| formula | system | functional | remark | result |
|---|---|---|---|---|
| SiO2(101) (α-cristobalite, 4.9 single silanols/nm²) | band of the Mo-O stretch of O bonded to Mo (one mode per cell) at the reacting site after the step O-H* + MoOCl4 → O-MoOCl3* + HCl, 1.6 nm² cell | rev-vdW-DF2 | not checked against measurements; the product may have lower forms | I_IR per cell (E ⊥ surface) 11 km/mol |
| slab of Si(001) with an otherwise unterminated 2×1 surface | band of the Ge-H stretch of GeH bonded to three Si (one mode per cell) at the reacting site before the step Cl* + H* → HCl(g) (at neighbouring atoms of two dimers in one row (Ge-Cl and Ge-H)), 2.4 nm² cell | DFT-PBEsol | not checked against measurements | I_IR per cell (E ⊥ surface) 11 km/mol |
| hydroxylated monoclinic HfO2(-111), with 2.3 terminal OH and 2.3 bridging OH per nm² | band of the bend of OH bonded to two Hf and Mo (the higher in wavenumber of 2 such; one mode per cell) at the reacting site after the step Mo(CO)6 → Mo(CO)5* + CO, 1.3 nm² cell | DFT-PBEsol | not checked against measurements; the product may have lower forms; rough, from few k-points | total in-plane IR intensity per cell (both components added) 180 km/mol |
| bare copper (111) substrate | band of the rock of CH3 bonded to C (mixed with the C-C stretch of CH3 bonded to C; one mode per cell) at the reacting site after the step EtSH → SEt* + H* (EtSH dissociates at a bond to H), 0.9 nm² cell | r²SCAN+rVV10 | not checked against measurements; the product may have lower forms | I_IR per cell (E ⊥ surface) 4.7 km/mol |
| amorphous Al2O3 surface model (OH coverage = 7.2 nm⁻²) | band of the rock of CH3 bonded to Si (mixed with the antisymmetric Si-C stretch of CH3 bonded to Si; the lower in wavenumber of 2 such; 2 modes per cell) at the reacting site after the step O-H* + SiMe3(NMe2) → O-SiMe3* + HNMe2, 1.1 nm² cell | DFT-PBEsol | not checked against measurements; one small patch, and a learned potential made the glass; the product may have lower forms; rough, from few k-points | total in-plane IR intensity per cell (both components added) 55 km/mol |
| otherwise H-terminated Ge(110) | band of the Si-H stretch of SiH2 bonded to Ge and Si (2 modes per cell) at the reacting site after the step Si2H6(g) → Si2H5* + H* (at two bonded surface atoms (bare Ge and bare Ge)), 1.4 nm² cell | rev-vdW-DF2 | not checked against measurements; the product may have lower forms | I_IR per cell (E ⊥ surface) 8.6 km/mol |
| β-Si3N4(0001) with 6.0 NH2 and 6.0 NH per nm² | band of the rock of CH3 bonded to N (the 3rd highest in wavenumber of 4 such; one mode per cell) at the reacting site after the step N-H* + SiMe3(NMe2) → N-SiMe2(NMe2)* + CH4, 1.5 nm² cell | DFT-PBEsol | not checked against measurements; the product may have lower forms | I_IR per cell (E ⊥ surface) 0.0 km/mol |
| OH/H2O-terminated GaN(0001) (3:1 ratio, all surface Ga atoms capped) | band of the torsion of OH2 bonded to Ga (mixed with the torsion of OH bonded to Ga; the 3rd highest in wavenumber of 3 such; one mode per cell), 1.0 nm² cell | rev-vdW-DF2 | not checked against measurements; the slab has an unscreened polarization field | I_IR per cell (E ⊥ surface) 0.1 km/mol |